Calculated properties

## SrCaF4 [Pnma]
r²SCAN results
formation energy: -4.19 eV/atom

## CsBeCl3 [Pnma]
r2SCAN+rVV10 results
formation energy: -2.04 eV/atom

## KCuPo [P6_3/mmc]
GGA-PBE results
formation energy: -0.42 eV/atom

## OsReCl6 [P-31m]
r²SCAN results
formation energy: -0.61 eV/atom

## NaCu3ZrS4 [P-43m]
r2SCAN+rVV10 results
formation energy: -0.88 eV/atom

## VOF2 [P4/nmm]
r2SCAN+rVV10 results
formation energy: -2.99 eV/atom

## PbCuO3 [Cc]
r²SCAN results
formation energy: -0.83 eV/atom

## OsInGa2 [P4_2/mnm]
r²SCAN results
formation energy: -0.16 eV/atom

## La2MgTiO6 [R-3]
r²SCAN results
formation energy: -3.56 eV/atom

## Fe2MnSi [P4/mmm]
GGA-PBE results
formation energy: -0.25 eV/atom

## RuRh4Ga2As [Pbam]
r²SCAN results
formation energy: -0.47 eV/atom

## Li3Ni3OF7 [R3m]
r2SCAN+U results
formation energy: -2.48 eV/atom

## CoPtBe2 [Fm-3m]
r²SCAN results
formation energy: -0.56 eV/atom

## B3PS3 [C222_1]
r²SCAN results
formation energy: -0.41 eV/atom

## SrAgAs [P6_3/mmc]
HSEsol results
formation energy: -0.91 eV/atom

## Sr2LuSi6 [I41/amd]
r²SCAN results
formation energy: -0.40 eV/atom

## Mn4CrS5 [C222_1]
r2SCAN+rVV10 results
formation energy: -0.99 eV/atom

## Cs3NiO3 [Cmcm]
r²SCAN results
formation energy: -1.28 eV/atom

## LaGdFeGe2 [C2/m]
GGA-PBE results
formation energy: -0.62 eV/atom

## NaMoO3 [Pnma]
r²SCAN results
formation energy: -2.19 eV/atom

## MnFeO3 [P1]
r²SCAN results
formation energy: -1.86 eV/atom

## TiCuGe [Pnma]
GGA-PBE results
formation energy: -0.43 eV/atom

## K2BeZnP2 [P-6m2]
r2SCAN+rVV10 results
formation energy: -0.54 eV/atom

## Ca4SbPO [I4mm]
r2SCAN+rVV10 results
formation energy: -1.90 eV/atom

## (H2O2)(Br2) [P21/c]
r2SCAN+rVV10 results
formation energy: -0.32 eV/atom

## Mo7O(P2O7)6 [P1]
r2SCAN+U results
formation energy: -2.31 eV/atom

## SrMgTe2 [P21/c]
r2SCAN+rVV10 results
formation energy: -1.42 eV/atom

## AuAlS2 [P3m1]
HSE06 results
formation energy: -0.66 eV/atom

## monoclinic FeGe
GGA-PBE results
formation energy: -0.10 eV/atom

## RbKS [Pnma]
HSEsol results
formation energy: -1.14 eV/atom

## Sr2SeCl2 [P-3m1]
GGA-PBE results
formation energy: -2.33 eV/atom

## Hf5Sn2Te2S10 [C2/m], no spin
r2SCAN+rVV10 results
formation energy: -1.42 eV/atom